According to DFT-PBEsol, VZn2Ga (#123) has a single-crystal elastic constant C13 of 85.91 GPa, a single-crystal elastic constant C33 of 231.1 GPa, a single-crystal elastic constant C44 of 94.08 GPa, a polarization-averaged intraband plasma energy of 4.180 eV, an unscreened plasma energy in the basal plane of 4.254 eV and a Drude ħω_p (c-axis component) of 4.030 eV.
According to DFT-PBEsol, WC-type molybdenum mononitride (#187) has a single-crystal elastic constant C13 of 240.8 GPa, a single-crystal elastic constant C33 of 782.2 GPa, a single-crystal elastic constant C44 of 133.6 GPa, a ν_VRH of 0.289, a polycrystalline P-wave velocity of 8.253 km/s and a polycrystalline transverse sound velocity of 4.498 km/s.